DFT results

Q: What does G0W0 with spin-orbit coupling give for AgAu2Sc2InO6 (C2/m)?
A: The theoretical band-gap energy is 2.35 eV.

Q: What does HSE give for ordered MgSe0.5S0.5 (P-6m2, hexagonal)?
A: The theoretical band-gap energy is 3.61 eV.

Q: What does r²SCAN give for LaSbSe (P4/nmm, tetragonal)?
A: The theoretical band-gap energy is 0.00 eV.

Q: What does G0W0 with spin-orbit coupling give for InZnF3 (Pm-3m, cubic)?
A: The theoretical band-gap energy is 4.93 eV.